Calculated properties

Compound  Case  Functional  Remark  Minimum N–Al bond length [Å]  Length of the longest nitrogen–aluminum bond [Å]  Nitrogen–titanium bond distance to the adsorbate [Å]
clean (10-10) surface of AlN  surface N atom (bonded to 3 Al, and to Ti of the adsorbate; 0.2 Å above the adsorbate-free surface's top heavy atom) beside the adsorbed product of the step Ti(NMe2)4 → Ti(NMe2)3* + NMe2*, surface concentration Γ = 1.08 nm⁻²  r2SCAN+rVV10  the product may have lower forms  1.92  2.05  2.05